Calculated properties

[PBEsol + Landauer transport] Mn replacing Ti at the (113) twin boundary of C54-type TiSi2, 2.79 solute atoms per nm², with a the shortest axis and c the longest (remark: the same calculation in r2SCAN missed its lab check on pure metals' clean boundaries; what a magnetic solute adds depends strongly on the functional; the functionals differ on the solute's moment; may not be converged; its magnetic state is unsure): specific resistance of one spin channel alone (spin up) = 4.23 fΩ m², specific resistance of one spin channel alone (spin down) = 4.23 fΩ m²